Computed values

Formula & Symmetry & System & Method & Remark & Result \\
\hline
4H-carborundum & - & Ir at the Si position (IrSi), 4H polytype, hexagonal (h) Si site, charge +1, no free-carrier scattering, 1e20 defects/cm³ & HSE06 (partly with r2SCAN force constants) + T-matrix and Boltzmann transport & the same calculation in r2SCAN missed its lab check on dopants that give free carriers; the defect's scattering is probably a little low; from a small supercell, whose images affect the defect strongly & mean defect-induced phonon scattering rate at 2 THz 5.6 ns⁻¹; mean defect-induced phonon scattering rate at 3 THz 230 ns⁻¹; mean defect-induced phonon scattering rate at 4 THz 410 ns⁻¹; mean defect-induced phonon scattering rate at 6 THz 65 ns⁻¹; mean defect-induced phonon scattering rate at 8 THz 59 ns⁻¹; mean defect-induced phonon scattering rate at 12 THz 83 ns⁻¹ \\
β-gallium sesquioxide & C2/m & Ca at the Ga position (CaGa), octahedral Ga site, charge -1, no free-carrier scattering, 1e20 defects/cm³ & PBEsol (partly with r2SCAN force constants) + T-matrix and Boltzmann transport & the same calculation in r2SCAN missed its lab check on dopants that give free carriers; the defect's scattering is probably a little low; the longest shear waves are probably too slow & mean defect-induced phonon scattering rate at 1 THz 0.30 ns⁻¹ \\
magnesium monoxide & - & K at the Mg position (KMg), charge -1, no free-carrier scattering, 1e20 defects/cm³ & PBEsol (partly with r2SCAN force constants) + T-matrix and Boltzmann transport & the same calculation in r2SCAN missed its lab check on dopants that give free carriers; the defect's scattering is probably a little low & mean defect-induced phonon scattering rate at 2 THz 0.31 ns⁻¹; mean defect-induced phonon scattering rate at 3 THz 1.6 ns⁻¹; mean defect-induced phonon scattering rate at 4 THz 5.7 ns⁻¹; mean defect-induced phonon scattering rate at 6 THz 82 ns⁻¹; mean defect-induced phonon scattering rate at 8 THz 120 ns⁻¹; mean defect-induced phonon scattering rate at 12 THz 180 ns⁻¹ \\
cubic boron monoarsenide & - & Si at the As position (SiAs), charge -1, no free-carrier scattering, 1e20 defects/cm³ & PBEsol (partly with r2SCAN force constants) + T-matrix and Boltzmann transport & the same calculation in r2SCAN missed its lab check on dopants that give free carriers & mean defect-induced phonon scattering rate at 1.5 THz 0.091 ns⁻¹; mean defect-induced phonon scattering rate at 2 THz 0.28 ns⁻¹; mean defect-induced phonon scattering rate at 3 THz 1.4 ns⁻¹; mean defect-induced phonon scattering rate at 4 THz 6.9 ns⁻¹; mean defect-induced phonon scattering rate at 6 THz 45 ns⁻¹; mean defect-induced phonon scattering rate at 8 THz 46 ns⁻¹ \\
bixbyite diindium trioxide & Ia$\bar{3}$ & Pt at the In position (PtIn), S6-symmetric In site, charge +1, no free-carrier scattering, 1e20 defects/cm³ & HSE06 (partly with r2SCAN force constants) + T-matrix and Boltzmann transport & the same calculation in r2SCAN missed its lab check on dopants that give free carriers; the defect's scattering is probably a little low & mean defect-induced phonon scattering rate at 0.5 THz 0.023 ns⁻¹; mean defect-induced phonon scattering rate at 1 THz 0.32 ns⁻¹; mean defect-induced phonon scattering rate at 1.5 THz 1.5 ns⁻¹; mean defect-induced phonon scattering rate at 2 THz 4.3 ns⁻¹; mean defect-induced phonon scattering rate at 3 THz 17 ns⁻¹; mean defect-induced phonon scattering rate at 4 THz 32 ns⁻¹ \\
diamond (carbon) & - & Li interstitial defect ($\mathrm{Li_{i}}$), charge +1, no free-carrier scattering, 1e20 defects/cm³ & PBEsol (partly with r2SCAN force constants) + T-matrix and Boltzmann transport & the same calculation in r2SCAN missed its lab check on dopants that give free carriers; from a small supercell, whose images affect the defect strongly & mean defect-induced phonon scattering rate at 4 THz 0.051 ns⁻¹; mean defect-induced phonon scattering rate at 6 THz 0.27 ns⁻¹; mean defect-induced phonon scattering rate at 8 THz 0.91 ns⁻¹; mean defect-induced phonon scattering rate at 12 THz 6.0 ns⁻¹; mean defect-induced phonon scattering rate at 16 THz 29 ns⁻¹; mean defect-induced phonon scattering rate at 24 THz 87 ns⁻¹ \\
ZnInGaO4 & R3m & Fe on Ga's site, ordered model, neutral, 5 unpaired electrons, 1e20 defects/cm³ & r2SCAN + T-matrix and Boltzmann transport & this method missed its lab check; leaves out scattering by the defect's spin or reorientation; the real, disordered material conducts heat much less well & mean defect-induced phonon scattering rate at 0.5 THz 0.0010 ns⁻¹; mean defect-induced phonon scattering rate at 1 THz 0.014 ns⁻¹; mean defect-induced phonon scattering rate at 1.5 THz 0.067 ns⁻¹; mean defect-induced phonon scattering rate at 2 THz 0.22 ns⁻¹; mean defect-induced phonon scattering rate at 3 THz 1.8 ns⁻¹; mean defect-induced phonon scattering rate at 4 THz 1.7 ns⁻¹ \\
zinc-blende GeSi & F-43m & Re on Ge's site, ordered model, charge -1, no free-carrier scattering, 1e20 defects/cm³ & PBEsol (partly with r2SCAN force constants) + T-matrix and Boltzmann transport & the same calculation in r2SCAN missed its lab check on dopants that give free carriers; the real, disordered material conducts heat much less well & mean defect-induced phonon scattering rate at 0.5 THz 0.043 ns⁻¹; mean defect-induced phonon scattering rate at 1 THz 0.83 ns⁻¹; mean defect-induced phonon scattering rate at 1.5 THz 7.6 ns⁻¹; mean defect-induced phonon scattering rate at 2 THz 110 ns⁻¹; mean defect-induced phonon scattering rate at 3 THz 64 ns⁻¹; mean defect-induced phonon scattering rate at 4 THz 48 ns⁻¹ \\
alpha-aluminum(III) oxide & R$\bar{3}$c & Hf at the Al position (HfAl), charge +1, no free-carrier scattering, 1e20 defects/cm³ & r2SCAN + T-matrix and Boltzmann transport & this method missed its lab check on dopants that give free carriers; the defect's scattering is probably a little low & mean defect-induced phonon scattering rate at 2 THz 4.9 ns⁻¹; mean defect-induced phonon scattering rate at 3 THz 130 ns⁻¹; mean defect-induced phonon scattering rate at 4 THz 430 ns⁻¹; mean defect-induced phonon scattering rate at 6 THz 92 ns⁻¹; mean defect-induced phonon scattering rate at 8 THz 100 ns⁻¹; mean defect-induced phonon scattering rate at 12 THz 140 ns⁻¹ \\